Computed values

According to r2SCAN, Sn7STe6 in C2/m (on the lattice of Pb7STe6) has an average nearest-neighbour interatomic distance of 3.103 Å and a mean Sn-site bond distance (CN = 6) of 3.232 Å.
At the PBEsol level, Ti4SiC3 in P63/mmc shows a heat of formation of -0.92 eV atom⁻¹.
According to r²SCAN+rVV10, Ge2Bi2S5 in P-3m1 has a heat of formation of -0.35 eV atom⁻¹.
At the mBEEF level, BaCrS2 in P4/nmm (spins up-down-up-down) shows a magnetic moment per atom of 0.00 Bohr magnetons per atom.
According to PBE0, HfOI2 in R3m (at p = 0.5 GPa) has a computed VBM–CBM gap of 2.51 eV.
According to r2SCAN, intermetallic Sr2Zn7Al in P-4m2 has a density of states within about 0.2 eV of the Fermi energy of 0.457 states/eV per atom.
At the PBEsol level, intermetallic Ni3Fe in I4/mmm shows a C12 of 184.5 GPa, a C13 of 179.6 GPa, a C33 of 313.6 GPa, a C44 of 148.4 GPa, a largest atomic spin magnetic moment of 2.783 μ_B and a Poisson's ratio from the Hill-averaged bulk and shear moduli of 0.293. In experiments on Ni3Fe (Cu3Au type (L1_2), Pm-3m), the ordered moment is 2.97 μB (for Fe, 298 K, neutron diffraction and magnetization).
At the MACE-MPA-0 (machine-learned potential) level, the manganese boride Mn2B in Fddd ((100)-plane biaxial strain: +1.5%) shows an energy difference ΔE with respect to the unstrained lattice of 5.524 meV atom⁻¹ and an average in-plane stress (tensile positive) of 6.469 GPa.
According to r²SCAN+rVV10, intermetallic Mn5CoNi in R3m ((0001)-plane biaxial strain: +2%) has a V/N of 10.6 Å3/atom.
At the HSE06 level, the cesium indium bismuth iodide Cs2InBiI6 in Fm-3m ((111)-plane biaxial strain: +3%) shows a unit-cell parameter a of 12.77 Å, a crystallographic density D_x of 4.322 g/cc, an average nearest-neighbour interatomic distance of 3.336 Å, a shortest Bi–neighbor distance in the first coordination shell of 3.082 Å, a first-shell Bi bond distance (max.) of 3.082 Å and an out-of-plane strain normal to (111) of -3.221 %.
According to GFN1-xTB (tight binding), the zirconium selenide ZrSe3 in Cmcm (at p = 4 GPa) has a density of states within about 0.2 eV of the Fermi energy of 0.456 states/eV per atom.
According to PBEsol, intermetallic Fe2PtMn3Ni2 in R3m (remark: doubtful) has a V/N of 11.2 Å3/atom.